| Crystal | Space group | System | Functional | Mean distance from N to 2 W neighbours (for the defect's N) [Å] | Net spin moment [μB] |
|---|---|---|---|---|---|
| 2H-WS2 | P63/mmc | N on S's site next to Ta on W's site, 2H polytype, at the measured lattice, charge -1, Cs symmetry | r2SCAN meta-GGA | 2.007 | 1 |